Simulation summary

Ga8P3As5 (P2, #3) (uniaxial strain ∥ [100]: -0.75%) was studied in HSE06@PBE, where its computed smallest direct gap equals 1.763 eV.
Experiment gives GaInO3 (β-Ga2O3 type, C2/m) a band gap of 3.3 eV (approximate). GaInO3 (R3c, #161) was studied in LAK, where its computed smallest direct gap equals 2.764 eV.
Within HSE06@PBE, MgZn7S8 (P3m1, #156) is found to have a computed smallest direct gap of 3.321 eV.
In experiments on unstrained AgCl (Fm-3m), the smallest direct gap is 5.15 eV. rocksalt AgCl (Fm-3m, #225) (biaxial ε_∥ = -3%, (110) plane) was studied in GW (G₀W₀@PBE), where its computed smallest direct gap equals 4.387 eV.